DFT results

Task: estimate the r²SCAN+U result for Ni6OF11 [Amm2].
Answer: magnetic moment 0.28 μB/atom

Task: estimate the r2SCAN result for Mg4MnPt15 [P4/mmm].
Answer: magnetic moment 0.00 μB/atom